{"compound": "BaFeSeO6", "space_group": "C2, #5", "system": "↑↓↑↓ spin order", "method": "HSE", "largest atomic spin magnetic moment [μB]": 1.897, "energy referenced to the calculation started from parallel spins [meV per Fe atom]": 5.068}
{"compound": "Zr3TaSn2 intermetallic", "space_group": "P-3m1, #164", "method": "HSE12", "computed E_g [eV]": 0.00}
{"compound": "yttrium manganese platinum silicide Y2MnPt3Si4", "space_group": "P-4m2, #115", "method": "HSE", "volume per atom [Å³/atom]": 16.5}
{"compound": "rhombohedral NaN3", "method": "LDA", "directional harmonic mean hole mass ⟨1/m_h*⟩⁻¹ [m_e]": 1.984}
{"compound": "ordered HgS0.25Te0.75", "space_group": "P-43m, #215", "method": "SevenNet-l3i5+D3(BJ) (machine-learned potential)", "lowest optical phonon frequency at Γ (imaginary shown as negative) [cm⁻¹]": -25.95}
{"compound": "zinc lead telluride ZnPbTe2", "space_group": "P4/mmm, #123", "method": "r²SCAN", "near-Fermi-level density of states (DOS, window half-width ≈ 0.2 eV) [states/eV per atom]": 0.266, "⟨v_F⟩ [10⁵ m/s]": 5.603}
{"compound": "lanthanum palladium gallium silicide La2Pd4Ga3Si", "space_group": "P-4m2, #115", "method": "optB86b-vdW", "remark": "doubtful", "near-Fermi-level density of states (DOS, window half-width ≈ 0.2 eV) [states/eV per atom]": 0.570}
{"compound": "platinum nickel germanide PtNi3Ge2", "space_group": "P3m1, #156", "method": "LDA", "computed E_g [eV]": 0.00}
{"compound": "double perovskite Sr2YTaO6", "system": "under an applied pressure of 12 GPa", "method": "GGA-PBEsol", "remark": "doubtful", "directional harmonic mean hole mass ⟨1/m_h*⟩⁻¹ [m_e]": 3.545}
{"compound": "nickel lithium zinc germanide Ni8Li3ZnGe4", "space_group": "I4/mmm, #139", "method": "r²SCAN", "near-Fermi-level density of states (DOS, window half-width ≈ 0.4 eV) [states/eV per atom]": 0.465, "elastic stiffness coefficient c11 [GPa]": 142.9, "elastic stiffness coefficient c12 [GPa]": 144.0, "elastic stiffness coefficient c13 [GPa]": 82.12, "elastic stiffness coefficient c33 [GPa]": 137.8, "elastic stiffness coefficient c44 [GPa]": 75.82}
{"compound": "C6H8N10O10", "space_group": "P-1", "method": "rVV10", "remark": "doubtful: the cell isn't fully relaxed", "average electron effective mass [m_e]": 4.08}
{"compound": "Ti8AgAuGa6 intermetallic", "space_group": "I4/mmm, #139", "method": "GGA-PBEsol", "volume per atom [Å³/atom]": 15.4}
{"compound": "ordered W0.75Mo0.25S2", "space_group": "Imm2, #44", "system": "under an applied pressure of 4 GPa", "method": "MACE-MPA-0+D3(BJ) (machine-learned potential)", "volume per atom [Å³/atom]": 16.9}
{"compound": "magnesium molybdenum oxide Mg3MoO6", "space_group": "C2/m, #12", "method": "LDA", "average electron effective mass [m_e]": 1.07}
{"compound": "CoPt6Ni5 intermetallic", "space_group": "Immm, #71", "method": "PET-OMat-S (machine-learned potential)", "volume per atom [Å³/atom]": 13.3}
{"compound": "Ti5Co3 intermetallic", "space_group": "P4/mmm, #123", "system": "under an applied pressure of 6 GPa", "method": "LDA", "remark": "doubtful: the result may owe much to the strain of another method's geometry", "total magnetic moment per atom [μ_B/atom]": 0.02}
{"compound": "Y2W intermetallic", "space_group": "I4/mmm, #139", "system": "under an applied pressure of 8 GPa", "method": "GGA-PBEsol", "volume per atom [Å³/atom]": 22.1}
{"compound": "VCo2Pt intermetallic", "space_group": "P4/mmm, #123", "method": "r²SCAN-L", "remark": "doubtful", "ΔE_f [eV per atom]": -0.26}
{"compound": "SmIn2O4Cl", "space_group": "P4/mmm, #123", "method": "SOGGA", "ΔE_f [eV per atom]": -1.78}
{"compound": "tantalum fluoride TaF5", "space_group": "P4/n, #85", "system": "in the VF5 lattice", "method": "rev-vdW-DF2", "remark": "doubtful", "directional harmonic mean hole mass ⟨1/m_h*⟩⁻¹ [m_e]": 7.899}
{"compound": "RhNi4 intermetallic", "space_group": "I4/mmm, #139", "method": "GGA-PBEsol", "polycrystalline longitudinal elastic wave velocity v_l [km s⁻¹]": 6.127, "transverse elastic wave velocity in the polycrystal [km s⁻¹]": 3.300, "Θ_D (elastic) [K]": 491.1}
{"compound": "V2MoAl intermetallic", "space_group": "P4_2/mmc, #131", "system": "uniaxial [110] strain of -0.5%", "method": "MACE-MPA-0 (machine-learned potential)", "volume per atom [Å³/atom]": 14.4}
{"compound": "aluminum copper indium oxide Al2CuInO5", "space_group": "P3m1, #156", "system": "in the Sc2CuInO5 lattice", "method": "r²SCAN+rVV10", "reflectance at 589 nm [%]": 9.461, "refractive index at 589 nm": 1.739, "Im(ñ) at 589 nm": 0.425, "refractive index at 193 nm": 2.103, "Im(ñ) at 193 nm": 0.590}
{"compound": "GeCl3", "space_group": "R-3, #148", "method": "rev-vdW-DF2", "average electron effective mass [m_e]": 1.43}
{"compound": "Y4AlS3", "space_group": "I4/mmm", "method": "HSE", "ΔE_f [eV per atom]": -1.76}
{"compound": "indium sulfide InS", "space_group": "Pm-3m, #221", "measured": "InS (Pnnm): density 5.18 g/cm³", "method": "r²SCAN", "ρ_calc [g/cm^3]": 5.938, "avg. NN distance r_NN [Å]": 2.988, "unit-cell edge length a [Å]": 3.450, "average of the 8 shortest interatomic distances from the S site [Å]": 2.988}
{"compound": "Zn5Ir6Al", "space_group": "Immm", "method": "PET-OMat-S (machine-learned potential)", "remark": "without LO-TO splitting", "highest phonon wavenumber at q = 0 (without LO–TO splitting) [cm⁻¹]": 315}
{"compound": "ordered PtS1.6Se0.4", "space_group": "P-3m1, #164", "method": "r²SCAN+D3(BJ)", "average electron effective mass [m_e]": 0.28}
{"compound": "La2S2Te", "space_group": "Immm, #71", "method": "PET-OMat-S (machine-learned potential)", "ΔE_f [eV per atom]": -2.00}
{"compound": "AgIrCu2Al2", "space_group": "Fmm2", "method": "optB88-vdW", "ΔE_f [eV per atom]": -0.03}
{"compound": "Mo2Ag2CoAl3 intermetallic", "space_group": "P4mm, #99", "method": "SCAN", "remark": "doubtful: it includes the strain energy of another functional's geometry", "ΔE_f [eV per atom]": 0.07}
{"compound": "Li2Ge2Se3", "space_group": "C2/m, #12", "method": "HSE", "volume per atom [Å³/atom]": 23.6}